Calculated properties

Task: estimate the HSEsol result for SnPtO4 (Cmmm) (+0.75% biaxial strain in the (100) plane).
Answer: volume per atom 11.3 Å^3/atom

Q: What does rVV10 give for triclinic AgMgSe$_4$Zn$_2$ (P1)?
A: The density of states N(E) averaged over approximately E$_F$ ± 0.4 eV is 0.424 states/eV per atom.

Task: estimate the PBEsol+D3(BJ)-ATM result for tetragonal K$_4$O$_5$W (I4) (+2% biaxial strain in the (110) plane).
Answer: CBM effective mass 0.74 mₑ

Q: What does DFT (r2SCAN) give for monoclinic AgGaMg$_2$S$_3$Se (Cm)?
A: The unit cell dimension a is 8.205 angstrom, the b is 8.201 angstrom, the c is 6.780 angstrom, the density is 3.644 g/cc, the avg. NN distance r$_{NN}$ is 2.375 angstrom and the β angle of the conventional unit cell is 126.7 degrees.

Q: What does hybrid DFT (HSE06) give for cubic Pt$_7$Y (Fm$\bar{3}$m)?
A: The calculated bandgap is 0.00 eV.

Task: estimate the DFT-PBEsol result for orthorhombic AlO$_4$W (Immm) (at 5 GPa).
Answer: density of states N(E) averaged over approximately E$_F$ ± 0.4 eV 0.364 states/eV per atom

Q: What does PBEsol+D3 give for rhombohedral ordered SrSi$_{0.5}$Ge$_{0.5}$H$_6$ (R$\bar{3}$m) (+2.4% biaxial strain in the (0001) plane, other dimensions held)?
A: The calculated min. direct gap is 1.941 eV.

Task: estimate the SevenNet-0 (machine-learned potential) result for tetragonal Al$_7$Co$_2$Ni$_3$Pt$_2$ (P4/mmm) (+2% biaxial strain in the (001) plane, other dimensions held).
Answer: energy relative to the unstrained structure 9.901 meV/atom and mean in-plane stress (negative in compression) 5.826 GPa

Q: What does hybrid DFT (HSE06) give for Ag2HgSiSe3Te (Cm) (-0.75% biaxial strain in the (010) plane)?
A: The calculated min. direct gap is 0.938 eV, the energy relative to the unstrained structure is 0.796 meV/atom and the mean in-plane stress (negative in compression) is -0.593 GPa.

Task: estimate the hybrid DFT (HSE06) result for Na2BaBe2F8 (R-3m).
Answer: volume per atom 12.5 Å^3/atom

Q: What does SG4 give for rhombohedral ordered Hg$_{0.5}$Cd$_{0.5}$S$_{0.5}$Te$_{0.5}$ (R3m) (+2% biaxial strain in the (0001) plane)?
A: The lowest optical-branch frequency at the BZ center (negative for an imaginary mode) is 21.62 cm⁻¹.

Q: What does DFT (r2SCAN) give for monoclinic ordered Ba$_{0.5}$Sr$_{0.5}$PbS$_2$ (P2/m) (on the lattice of BaSrPb2Se4)?
A: The compression modulus is 32 GPa.

Task: estimate the mTASK result for monoclinic Al$_3$As$_4$B (Cm).
Answer: calculated min. direct gap 1.839 eV

Q: What does DFT (r2SCAN) give for tetragonal CoSi$_2$V$_5$ (P$\bar{4}$m2) (+3.6% uniaxial strain along [110])?
A: The unit cell dimension a is 4.669 angstrom, the c is 4.607 angstrom, the density is 6.121 g/cc, the avg. NN distance r$_{NN}$ is 2.383 angstrom, the minimum first-shell coordination distance d$_{min}$ of Si is 2.571 angstrom and the distance from Si to its farthest first-shell neighbor is 2.645 angstrom.

Q: What does DFT (r2SCAN) give for trigonal As$_2$CdLaLi (P3m1) (-0.75% biaxial strain in the (0001) plane)?
A: The calculated bandgap is 1.10 eV.

Task: estimate the SevenNet-l3i5 (machine-learned potential) result for Ca2SeF2 (P-3m1) (on the lattice of Ca2SF2).
Answer: compression modulus 77 GPa